{"compound": "LaCuGa", "space_group": "C2/m", "method": "DFT (PBEsol)", "isotropic aggregate VP [km s⁻¹]": 3.624, "speed of sound (shear waves, polycrystal) [km s⁻¹]": 1.785, "Debye temperature derived from elastic moduli [K]": 218.1}